Benchmark for LaCo3Ga2 (P6/mmm)

Lattice constant a
- calculated, DFT (r2SCAN): 8.978 Å
- calculated, DFT (PBE): 9.18 Å
- lab: 8.892 Å (HoNi2.6Ga2.4 type)

Lattice constant c
- calculated, DFT (r2SCAN): 4.009 Å
- calculated, DFT (PBE): 3.852 Å
- lab: 4.176 Å (HoNi2.6Ga2.4 type)